Crystal & Space group & Case & Functional & Result \\
\hline
Zn2PbSiAs4 & I-4 & - & DFT (r2SCAN) & highest principal lattice thermal conductivity (LTC) at room temperature from an r2SCAN phonon BTE calculation 9.27 W/mK \\
La5Si2Bi2 & Cmce & - & r²SCAN+rVV10 & bulk modulus 57 GPa \\
Li2Ga2GeS6 & Fdd2 & - & DFT (r2SCAN) & volume 21.8 Å^3/atom \\
hexagonal FeInO3 & - & - & hybrid DFT (HSE06) & computed minimum direct energy gap 3.10 eV; computed SOC-corrected band gap 3.06 eV \\
Li2BiCo3O8 & P4332 & no spin & r²SCAN+U & ρ_calc 6.20 g/cc \\
Ag2HgGeS4 & Pc & - & DFT (r2SCAN) & electronic contribution to the dielectric constant 7.34; lowest zone-center optical phonon frequency 23 cm⁻¹; ω_max(Γ) with LO–TO splitting 390 cm⁻¹; maximum principal static relative permittivity 13.4 \\
Li5Mg2Ag5 & C2/m & (010) surface plane & DFT (r2SCAN) & E_surf 0.79 J m⁻² \\
Ti3Nb2Mo & P21/m & (101) surface plane & DFT (r2SCAN) & vacuum work function 3.43 eV \\
TlIn5S7 & P21/m & temperature: 900, bands: hse06, carriers: holes, doping: 19 & phonons at Γ and the response to a field (r²SCAN+rVV10) & DC dielectric constant specified in the AMSET settings 25.0; effective polar optical phonon energy 25 meV \\
NaTl2Pb & I4/mmm & - & DFT (r2SCAN) & net spin moment 0.00 μB/atom \\
Cd5Te4S & I-4 & temperature: 300 & Boltzmann equation in r²SCAN & Tr(κL)/3 at room temperature from DFT (r2SCAN) and the Boltzmann transport equation 4.10 W/mK; lattice thermal conductivity along the least conductive direction at room temperature (BTE, r2SCAN) 3.73 W/mK; r2SCAN Boltzmann-transport lattice thermal conductivity anisotropy (highest/lowest direction) at room temperature 1.15; mean phonon Γ/ω at room temperature (r2SCAN BTE) 2.37 %; off-diagonal share of the lattice thermal conductivity at room temperature from r2SCAN Boltzmann transport 2.44 % \\
AgHg2BSe4 & I-4 & (103) surface plane & r²SCAN+rVV10 & E_surf 0.38 J m⁻² \\